DFT results

When ThNi4Ge12 [Im-3, #204] is calculated with r2SCAN, the magnetic moment is 0.00 μB per atom.
When HgZn2 [P6/mmm, #191] is calculated with r2SCAN+rVV10, the magnetic moment is 0.00 μB per atom.
We ran r2SCAN on MoSi2-type Zr2Pd [I4/mmm, #139] and found that its magnetic moment is 0.00 μB per atom.
We ran r2SCAN+rVV10 on Zn2P2Se6 (zinc phosphorus triselenide) [P-31c, #163] and found that its magnetic moment is 0.00 μB per atom.